Calculated properties

HfSe₂ in R-3m, no. 166, atomically thin sheet, 2 layers / SCAN / electron affinity χ 5.03 eV
Mo₂Nb₃W in Cmmm, no. 65 / HSE06 / average DOS within approximately ±0.4 eV of the Fermi level 0.602 states/eV per atom
Ag₄Ca₅Pd(101) in P4/mmm, no. 123, 14.1 Å film / HISS / calculated E_gap 0.00 eV
Al₂AsGa₂N₃ in P1, no. 1, sulfur substitutional on arsenic (next to 1 Al and 3 Ga), 1 in 4 / r2SCAN / substitution energy -0.95 eV
Ge₇Ta₁₀ in P-31m, no. 162, tin substitutional on germanium (6-fold site), 1 in 14 / HISS / average DOS within approximately ±0.4 eV of the Fermi level 0.367 states/eV per atom
Mo₂SSe₂Te, phosphorus substitutional on selenium (site 2 of 2) in a sheet, 1 in 12 / HISS (remark: doubtful) / electron affinity χ 4.56 eV
Ti2In5 in P4/mbm, Pd substituting for In (site 2 of 2), 1 in 20 / HSE06 / average DOS within approximately ±0.4 eV of the Fermi level 0.529 states/eV per atom
Cu₂HgS₃SeSi in Cm, no. 8 / WC (remark: doubtful: it includes the strain energy of another functional's geometry) / E_f -0.39 eV/atom